Calculated properties

zinc-blende ZnS (F-43m, cubic), uniaxially strained by -1.6% along [001] / PBE / hole effective mass mh* harmonically averaged over directions: 0.362 m0 / strain energy per atom: 0.924 meV atom⁻¹ / longitudinal stress in uniaxial tension (+) or compression (−): -0.866 GPa; vs observed: unstrained ZnS (zincblende, F-43m): hole mass = 0.59 m_e (300 K)
WC-type niobium mononitride / LDA / lowest ω_opt(Γ) (< 0 if imaginary): 535.0 cm^-1
ErEu2Rh (Pnma, orthorhombic) / PBE+U / unit cell dimension a: 7.561 Å / lattice parameter b: 9.922 Å / c: 6.702 Å
LiNbO3-type lithium tantalate, uniaxially strained by +1% along [11-20] / PBEsol / ⟨ε⊥⟩: -0.193 %